When C18 Cl12 (space group C2/c) is calculated with rVV10, the bulk modulus is 10 GPa.